crystal & space group & system & method & remark & result \\
\hline
YGe2NbO8 & I-4m2 & Al substituting for Ge (site 1 of 2), 1 in 8 & DFT-HSE06 & - & calculated gap between the highest occupied and lowest unoccupied levels 0.000 eV \\
Ga3FeMg2 & Cmcm, #63 & - & optPBE-vdW & doubtful: it includes the strain energy of another functional's geometry & formation enthalpy -0.15 eV per atom \\
Cu8Ti & I4/mmm, #139 & (110) slab, 10.9 Å slab & DFT-r2SCAN & - & vacuum work function 4.47 eV \\
MoW2Se2Te4 & P-6m2, #187 & neutral Se_Te center (site 1 of 2), supercell size: 36 atoms, reference: pure elements & PET-OMat-S (machine-learned potential) & doubtful: it includes the strain energy of another functional's geometry & energy of formation -0.76 eV \\